Calculated properties

PBE predicts that LiCuAg6O4 (#23) has an average distance between Cu and its 4 nearest neighbours of 2.114 angstrom.